Task: estimate the HSE06 result for Ba on Hf's site next to Ta on Hf's site in monoclinic HfO2 [P21/c] (charge 0, spin 1/2, about C1 symmetry, nucleus: Ba with 8 O at 2.41 to 3.28 Å, part of the defect, 4.42 Å from the atom with the most spin) (remark: this charge is never the stable one).
Answer: CQ(¹³⁷Ba) -117 MHz, asymmetry parameter η 0.67, Voronoi spin population of the atom 0.022 electrons, spin-up minus spin-down s occupation in the atom's PAW sphere 0.002 electrons, PAW-sphere p spin population of the atom 0.015 electrons and atomic d spin population ρd (PAW sphere) 0.008 electrons